{"formula": "amorphous In-Ga-Zn oxide (In:Ga:Zn = 5:1:3)", "case": "In atom (bonded to 5 O; 2.12 Å from the defect) at an O vacancy (charge +2; the missing O was bonded to 3 In; nearest metals In at 2.1 Å, In at 2.4 Å, In at 2.5 Å, Ga at 3.1 Å and Zn at 3.5 Å)", "xc": "r2SCAN", "remark": "not checked against measurements; a learned potential made the glass; without the cell's charged background, about 0.2 eV higher per unit of positive charge; with the core hole its sign may differ", "In 1s binding energy shift in the initial-state approximation, relative to the In mean in the pristine film [eV]": 0.21, "In 1s binding energy shift in the initial-state approximation, relative to the same atom without the defect [eV]": 0.49}